Na5ErMo4O16 (I41/a, no. 88) | r²SCAN | αe 6.13 | Fröhlich α (holes) 8.85 | effective LO phonon energy ħω_LO 52 meV